DFT results

vdW-DF3-opt1 gives MoPd5Ag2 (I4/mmm) a density of states within about 0.4 eV of the Fermi level of 0.758 states/eV per atom.

r²SCAN gives La₂Ru₂Ga (C2/c) a mean distance from Ga to its 4 nearest neighbours of 2.612 Å.